{"formula": "adsorbate-free Ta(110)", "case": "surface Ta atom (bonded to H and 10 Ta, and to C and Ga of the adsorbate; 0.3 Å above the adsorbate-free surface's top heavy atom) beside the adsorbed product of the step GaMe3 → GaMe2* + Me*, adsorbed at an areal density of 0.81/nm²", "xc": "r²SCAN ΔSCF on r²SCAN+rVV10 geometries", "remark": "its lab check passed, but had no case like this; the product may have lower forms", "BE(Ta 4f7/2) relative to the Fermi edge with single-line experimental calibration [eV]": 22.30, "Ta 4f7/2 binding energy shift relative to the substrate peak [eV]": 0.74, "initial-state term of ΔEB(Ta 4f7/2) relative to the substrate line [eV]": 0.79, "Ta 4f7/2 XPS shift due to final-state effects, measured from the substrate's own peak [eV]": -0.05}